Simulation summary

monoclinic ZrO2 (P21/c), F on O's site next to Sc on Zr's site, charge +1, spin 1/2, on the O site with 3 Zr at a mean 2.09 Å, about C1 symmetry, nucleus: Zr with 7 O at 2.05 to 2.24 Å, 2.19 Å from the atom with the most spin / r²SCAN on HSE06 geometries (remark: the isotropic part is numerically unsure by about 3 MHz; the isotropic part lacks core polarization; in a test radical the isotropic part was over 25% off the all-electron value) / a_iso(⁹¹Zr) 9.48 MHz
zircon-type ZrSiO₄, complex of a vacant O site and a vacant Si site, charge -1, spin 1/2, about C1 symmetry, nucleus: Zr with 8 O at 1.92 to 2.38 Å, 4.51 Å from the atom with the most spin / DD-PBE0 on HSE06 geometries (remark: this charge is never the stable one; the isotropic part is numerically unsure by about 3 MHz; the isotropic part lacks core polarization) / a_iso(⁹¹Zr) -3.81 MHz
HZO (HfZrO₄) (Pc), complex of Ta incorporated on the Hf sublattice and the O self-interstitial, polar orthorhombic phase, Hf and Zr in alternate (001) planes, charge -2, spin 1/2, about C1 symmetry, nucleus: Zr with 7 O at 2.03 to 2.30 Å, 3.42 Å from the atom with the most spin / PBEsol on HSE06 geometries (remark: hardly checked against measurements for such a metal; the isotropic part is numerically unsure by about 3 MHz; the isotropic part lacks core polarization) / a_iso(⁹¹Zr) -0.78 MHz
monoclinic HfO2 (P21/c), Zr on Hf's site next to a vacancy of O, charge +1, spin 1/2, on the O site with 3 Hf at a mean 2.08 Å, about C1 symmetry, nucleus: Zr with 6 O at 2.03 to 2.24 Å, part of the defect and with the most spin / HSE06 (remark: the isotropic part is numerically unsure by about 3 MHz; the isotropic part lacks core polarization) / a_iso(⁹¹Zr) -86.8 MHz
α-alumina (R-3c), complex of La incorporated on the Al sublattice and Zr incorporated on the Al sublattice, charge -1, spin 1, about C1 symmetry, nucleus: Zr with 6 O at 2.08 to 2.24 Å, part of the defect and with the most spin / DD-PBE0 on HSE06 geometries (remark: hardly checked against measurements for such a metal; much of the isotropic part may be the PAW potential's error; the isotropic part is numerically unsure by about 3 MHz; the orbital term is left out, and may be large; the isotropic part lacks core polarization) / a_iso(⁹¹Zr) 75.6 MHz